r2SCAN+rVV10 with HSE06 band edges gives a film of LaMg(110) on BaGeF6(11-20) (remark: this method failed a lab check: a barrier's change between two metals on one substrate) an electron barrier of 0.51 eV and a hole barrier of 8.05 eV. r2SCAN+rVV10 with HSE06 band edges predicts that a film of BaAg5(0001) on AlGaAs2(100) [zincblende (110)] (remark: this method failed a lab check: a barrier's change between two metals on one substrate) has an electron barrier of 1.10 eV and a hole barrier of 0.65 eV. r2SCAN+rVV10 with HSE06 band edges predicts that a film of PtGe2(101) on CuScS2(11-20) (remark: this method failed a lab check: a barrier's change between two metals on one substrate) has an electron barrier of 1.04 eV and a hole barrier of 0.80 eV. r2SCAN with HSE06 band edges gives the Ti3Pt5/ZnTe(110) interface (remark: this method failed its lab check) an electron barrier of 0.87 eV and a hole barrier of 1.09 eV. r2SCAN with HSE06 band edges gives the TaB2/AlGaSb2(001) interface (remark: this method failed a lab check: a barrier's change between two contacts on one III–V crystal; this method failed a lab check: a barrier's change between two nitrides or other such compounds on Si or Ge) an electron barrier of 0.55 eV and a hole barrier of 0.30 eV. r2SCAN with HSE06 band edges gives the PdSi/CdTe(001) interface (remark: this method failed a lab check: a barrier's change between two contacts on one III–V crystal; this method failed a lab check: a barrier's change between two nitrides or other such compounds on Si or Ge) an electron barrier of 0.55 eV and a hole barrier of 0.69 eV. r2SCAN+rVV10 with HSE06 band edges gives a film of Cd(10-11) on ZnTe(110) (remark: this method failed a lab check: a barrier's change between two metals on one substrate) an electron barrier of 1.22 eV and a hole barrier of 0.82 eV. r2SCAN with HSE06 band edges predicts that Li on β-Ga2O3(100) (remark: this method failed its lab check) has an electron barrier of -0.07 eV and a hole barrier of 4.25 eV. r2SCAN with HSE06 band edges predicts that the Mo3Si/Si(111) interface, with In segregation (remark: this method failed its lab check) has an electron barrier of 0.81 eV and a hole barrier of 0.31 eV. r2SCAN with HSE06 band edges predicts that the Y5Sn3/AlGaSb2(001) interface (remark: this method failed its lab check) has an electron barrier of 0.39 eV and a hole barrier of 0.46 eV. r2SCAN with HSE06 band edges gives NbC on GaN(0001) (remark: this method failed its lab check) an electron barrier of 1.32 eV and a hole barrier of 1.83 eV. r2SCAN+rVV10 with HSE06 band edges gives a film of SiTe2(10-10) on Cu2CdGeTe4(110) (remark: this method failed a lab check: a barrier's change between two metals on one substrate) an electron barrier of 0.41 eV and a hole barrier of 0.11 eV.